Simulation summary

near-interface C_O plus H in an a-HfO₂/a-InGaZn₄O₇ stack, 6.2 Å into the amorphous InGaZn4O7 from interface 1 by HISS (remark: one site in one model; shallow levels aren't counted; includes a wider rearrangement of the stack) → lowest-formation-energy charge state across the whole amorphous InGaZn₄O₇ band gap 7 e
tungsten substituting for zinc near the interface of amorphous Al₂O₃ on amorphous InGaZn₄O₇, 6.9 Å into the amorphous InGaZn4O7 from interface 1 by HISS (remark: one site in one model; shallow levels aren't counted) → lowest-formation-energy charge state across the whole amorphous InGaZn₄O₇ band gap 4 e